MACE-MPA-0 (machine-learned potential) run on InAlS2 (Cm) finished: volume = 26.7 Å³/atom
HSE run on rhombohedral Sr2TiBiO6 (R-3) finished: density of states within about 0.2 eV of the Fermi level = 0.183 states/eV per atom
GGA-PBEsol run on tetragonal ScNbMnFe (P42/mmc), (001) plane strained biaxially by +1.5% finished: computed band gap = 0.00 eV
SevenNet-0 (machine-learned potential) run on Pd2CoNiSb8 (P-1), +0.75% biaxial strain in the (001) plane finished: energy relative to the unstrained cell = 0.619 meV/atom, mean in-plane stress, positive in tension = 0.604 GPa